Calculations on a neutral Ga vacancy in Hf2In4Ga in P4/mbm (28-atom cell) with DFT (r2SCAN) yield a DOS within ~0.4 eV of E$_F$ of 0.548 states/eV per atom.
With DFT (r2SCAN), we obtain for a neutral Mn vacancy in MnAu5Cu2 in Pbam (32-atom cell) a DOS within ~0.4 eV of E$_F$ of 0.294 states/eV per atom, a spin polarization near E$_F$ of -7.94 %, a total spin magnetic moment of the cell of 13.49 Bohr magnetons and a maximum atom-resolved spin moment of 4.321 Bohr magnetons.
Calculations on Pt replacing Ag (PtAg) in AgIrSc$_2$ in P4/mmm, tetragonal (1 of 8 replaced) with HSE12s yield a DOS within ~0.4 eV of E$_F$ of 0.438 states/eV per atom.
Calculations on neutral antisite Al on the Pd sublattice (AlPd) (11-fold site) in AlHfPd$_5$ in P4/mmm, tetragonal (cell size N$_{atoms}$ = 56) with DFT-PBEsol yield a DOS within ~0.4 eV of E$_F$ of 0.146 states/eV per atom.
With HISS, we obtain for Cl$_5$IRu$_2$ in Amm2, orthorhombic (remark: doubtful: the result may owe much to the strain of another method's geometry) a DOS within ~0.4 eV of E$_F$ of 0.246 states/eV per atom.
Calculations on a neutral Ge vacancy (VGe) (site 3 of 7) in Ge$_{13}$Sn in Imm2, orthorhombic (cell size N$_{atoms}$ = 28) with GFN1-xTB (tight binding) (remark: doubtful: a label or description may not fit the structure that was computed) yield a DOS within ~0.4 eV of E$_F$ of 0.303 states/eV per atom.
Calculations on SSe$_4$Sn$_4$ in Cm, monoclinic with hybrid DFT (HSE06) yield a DOS within ~0.4 eV of E$_F$ of 0.362 states/eV per atom.
With r2SCAN+rVV10, we obtain for Li replacing Cu (LiCu) in Ca$_4$Cu in Cc, monoclinic (1 of 6 replaced) a DOS within ~0.4 eV of E$_F$ of 0.885 states/eV per atom.